Calculated properties

* oxygen vacancy in amorphous mixed In–Zn oxide, metal ratio In:Zn = 2:1, sample #3, 168 atoms: r2SCAN + transition-state theory (remark: a learned potential made the glass; not checked against measurements; corrected for the glass's own relaxation; a lower path may be missing) log₁₀ D$_{q}$ (cm² s⁻¹), q = +2, at 100 °C -15.9, log₁₀ D$_{q}$ (cm² s⁻¹), q = +2, at 200 °C -12.6, log₁₀ D$_{q}$ (cm² s⁻¹), q = +2, at 300 °C -10.6, log₁₀ D$_{q}$ (cm² s⁻¹), q = +2, at 400 °C -9.2
* hydrogen interstitial defect in amorphous In-Ga-Zn oxide of metal composition In:Ga:Zn = 1:1:2, sample #1, 162 atoms: r2SCAN + transition-state theory (remark: a learned potential made the glass; the activation energy is too high, to judge by measurements) log₁₀ D$_{q}$ (cm² s⁻¹), q = +1, at 100 °C -17.3, log₁₀ D$_{q}$ (cm² s⁻¹), q = +1, at 200 °C -14.1, log₁₀ D$_{q}$ (cm² s⁻¹), q = +1, at 300 °C -12.0, log₁₀ D$_{q}$ (cm² s⁻¹), q = +1, at 400 °C -10.5
* an O vacancy in amorphous InGaZnO4 (cooled at 3 K/ps), 168-atom sample no. 2: HSE06 (relaxed in HSE06) + transition-state theory with r2SCAN prefactors (remark: a learned potential made the glass; not checked against measurements; corrected for the glass's own relaxation) log10 D$_{eff}$ [cm²/s] (T = 100 °C, E$_{F}$ = CBM, trapping at q = 0) -20.3, log10 D$_{eff}$ [cm²/s] (T = 200 °C, E$_{F}$ = CBM, trapping at q = 0) -15.9, log10 D$_{eff}$ [cm²/s] (T = 300 °C, E$_{F}$ = CBM, trapping at q = 0) -13.0, log10 D$_{eff}$ [cm²/s] (T = 400 °C, E$_{F}$ = CBM, trapping at q = 0) -11.0
* hydrogen interstitial defect in amorphous In-Ga-Zn oxide of metal composition In:Ga:Zn = 2:1:2, mean value over samples: HSE06 (relaxed in HSE06) + transition-state theory with r2SCAN prefactors (remark: a learned potential made the glass; the activation energy is too high, to judge by measurements) log10 D$_{eff}$ [cm²/s] (T = 100 °C, E$_{F}$ = CBM, trapping at q = -1) -18.3, log10 D$_{eff}$ [cm²/s] (T = 200 °C, E$_{F}$ = CBM, trapping at q = -1) -14.7, log10 D$_{eff}$ [cm²/s] (T = 300 °C, E$_{F}$ = CBM, trapping at q = -1) -12.3, log10 D$_{eff}$ [cm²/s] (T = 400 °C, E$_{F}$ = CBM, trapping at q = -1) -10.7
* oxygen vacancy in amorphous mixed Ga–Zn oxide, metal ratio Ga:Zn = 1:1, mean value over samples: HSE06 (relaxed in HSE06) + transition-state theory with r2SCAN prefactors (remark: a learned potential made the glass; not checked against measurements) log10 D$_{eff}$ [cm²/s] (T = 100 °C, E$_{F}$ = CBM, trapping at q = 0) -28.4, log10 D$_{eff}$ [cm²/s] (T = 200 °C, E$_{F}$ = CBM, trapping at q = 0) -22.5, log10 D$_{eff}$ [cm²/s] (T = 300 °C, E$_{F}$ = CBM, trapping at q = 0) -18.7, log10 D$_{eff}$ [cm²/s] (T = 400 °C, E$_{F}$ = CBM, trapping at q = 0) -16.0
* hydrogen interstitial defect in amorphous In-Ga-Zn oxide of metal composition In:Ga:Zn = 4:1:1, sample #2, 174 atoms: r2SCAN + transition-state theory (remark: a learned potential made the glass; the activation energy is too high, to judge by measurements) log₁₀ D$_{q}$ (cm² s⁻¹), q = +1, at 100 °C -16.4, log₁₀ D$_{q}$ (cm² s⁻¹), q = +1, at 200 °C -13.5, log₁₀ D$_{q}$ (cm² s⁻¹), q = +1, at 300 °C -11.6, log₁₀ D$_{q}$ (cm² s⁻¹), q = +1, at 400 °C -10.3
* hydrogen interstitial defect in amorphous In-Ga-Zn oxide of metal composition In:Ga:Zn = 5:1:6, sample #6, 162 atoms: HSE06 + transition-state theory with r2SCAN prefactors (remark: a learned potential made the glass; the activation energy is too high, to judge by measurements) log₁₀ D$_{q}$ (cm² s⁻¹), q = +1, at 100 °C -15.7, log₁₀ D$_{q}$ (cm² s⁻¹), q = +1, at 200 °C -12.6, log₁₀ D$_{q}$ (cm² s⁻¹), q = +1, at 300 °C -10.6, log₁₀ D$_{q}$ (cm² s⁻¹), q = +1, at 400 °C -9.2
* an O vacancy in amorphous In-Ga-Zn oxide (In:Ga:Zn = 1:3:6), 154-atom sample no. 8: r2SCAN + transition-state theory (remark: a learned potential made the glass; not checked against measurements) log10 D$_{eff}$ [cm²/s] (T = 100 °C, E$_{F}$ = CBM, trapping at q = 0) -16.4, log10 D$_{eff}$ [cm²/s] (T = 200 °C, E$_{F}$ = CBM, trapping at q = 0) -13.4, log10 D$_{eff}$ [cm²/s] (T = 300 °C, E$_{F}$ = CBM, trapping at q = 0) -11.4, log10 D$_{eff}$ [cm²/s] (T = 400 °C, E$_{F}$ = CBM, trapping at q = 0) -9.9